Calculated properties

| compound | space group | functional | result |
|---|---|---|---|
| RbKFeO3 | P-1 | HSE06 | maximum absolute local magnetic moment on Fe (atomic-sphere integration) 3.12 Bohr magnetons; maximum absolute local magnetic moment on O (atomic-sphere integration) 0.19 Bohr magnetons |
| AlCu4 | P213 | r2SCAN | DOS at EF 0.26 per eV per atom |
| Ca2Pt4CuGa3 | P-4m2 | r2SCAN | DOS at EF 0.35 per eV per atom |
| Sn2GaAu7Sb2 | I4/mmm | r2SCAN | Bader volume averaged over Au sites 22.2 Å³; Bader volume averaged over Ga sites 13.4 Å³; Bader volume averaged over Sn sites 25.1 Å³; Bader volume averaged over Sb sites 26.4 Å³ |